Calculated properties

Within r²SCAN, the (Vac_As + Se_As) complex in cubic GaAs (spin magnetic moments of 0 and 1 μB in charge states 0 and -1, respectively) (remark: one charge is never the lowest (negative U); the same atoms are lower as another defect; it has rearranged away from the named sites) is found to have a ΔQ in the one-dimensional configuration coordinate diagram (0/-1) of 17.22 amu^½ Å and a largest atomic displacement between the 0 and -1 charge states of 1.75 Å.